Calculated properties

Within r²SCAN, monoclinic LaSb₂Se₂Y₃ in Pm ((100)-plane biaxial strain: -1.5%, cell clamped out of plane) is found to have a lowest optical phonon at the zone centre (negative if imaginary) of 67.50 cm⁻¹.